DFT results

With HSE06, we obtain for a thorium-on-calcium antisite defect in ekanite (Ca2ThSi8O20) (remark: further charges may be stable) a transition level ε(+/2+) measured from the VBM of 5.52 eV, a transition level ε(+/2+) measured down from the CBM of 1.27 eV, a transition level ε(0/+) measured from the VBM of 6.73 eV and a donor ionization energy (0/+) of 0.06 eV.
With HSE06, we obtain for Sn on Bi's site in Bi2P4O13 (space group C2/c) (remark: further charges may be stable) a transition level ε(-/+) measured from the VBM of 2.72 eV and a transition level ε(-/+) measured down from the CBM of 3.61 eV.
Calculations on the selenium self-interstitial in Al4SnSe7 (space group Pc) with r²SCAN+rVV10 with HSE06 band edges yield a transition level ε(0/2+) measured from the VBM of 0.66 eV, a transition level ε(0/2+) measured down from the CBM of 2.55 eV, a transition level ε(2-/-) measured from the VBM of 2.20 eV and a transition level ε(2-/-) measured down from the CBM of 1.01 eV.
Calculations on a fluorine dopant on a selenium site in TmAgSe2 (space group P212121) (position 4a, x/a = 0.23, y/b = 0.58, z/c = 0.73) with r²SCAN with HSE06 band edges (remark: 4f levels left out) yield a transition level ε(-/+) measured from the VBM of 1.56 eV and a transition level ε(-/+) measured down from the CBM of 0.49 eV.
With r²SCAN+rVV10 with HSE06 band edges, we obtain for P on S's site in 2H-SnS2 (space group P-3m1) (remark: further charges may be stable) a transition level ε(-/3+) measured from the VBM of 1.28 eV and a transition level ε(-/3+) measured down from the CBM of 1.04 eV.
With HSE06, we obtain for Se vacancy in AgIn2PSe2 (space group I-4m2) a transition level ε(0/2+) measured from the VBM of 0.27 eV and a transition level ε(0/2+) measured down from the CBM of 0.59 eV.
Calculations on hydrogen in an interstitial position in ordered Ba0.8Sr0.2O (space group I4/m) with HSE06 yield a transition level ε(-/+) measured from the VBM of 2.79 eV and a transition level ε(-/+) measured down from the CBM of 0.70 eV.
Calculations on an oxygen-site vacancy in Ba3P6O6N8 (space group P-3) with r²SCAN with HSE06 band edges (remark: further charges may be stable) yield a transition level ε(+/2+) measured from the VBM of 0.54 eV, a transition level ε(+/2+) measured down from the CBM of 5.49 eV, a transition level ε(0/+) measured from the VBM of 1.12 eV and a donor ionization energy (0/+) of 4.91 eV.
Calculations on N on O's site in beta-TaON (space group P21/c) with HSE06 (remark: further charges may be stable) yield a transition level ε(-/3+) measured from the VBM of 1.06 eV and a transition level ε(-/3+) measured down from the CBM of 2.09 eV.
With r2SCAN, we obtain for a defect pair of a carbon dopant on an oxygen site and a zirconium dopant on an aluminum site in sapphire (aluminum oxide) (remark: C_O–Zr_Al(+4) may not be converged; the host may rearrange around C_O–Zr_Al(+4)) a transition level ε(3+/4+) measured from the VBM of 0.80 eV.
With DD-RSH-CAM, we obtain for the silicon self-interstitial in orthorhombic calcium silicon nitride a transition level ε(2+/4+) measured from the VBM of 2.18 eV, a transition level ε(2+/4+) measured down from the CBM of 3.28 eV, a transition level ε(0/2+) measured from the VBM of 2.96 eV, a transition level ε(0/2+) measured down from the CBM of 2.50 eV, an acceptor ionization energy (-/0) of 3.09 eV and a transition level ε(-/0) measured down from the CBM of 2.36 eV.
With DD-RSH-CAM, we obtain for Zn vacancy in BaCaZnP2 (space group Cmc21) a transition level ε(2-/4+) measured from the VBM of 0.28 eV and a transition level ε(2-/4+) measured down from the CBM of 0.98 eV.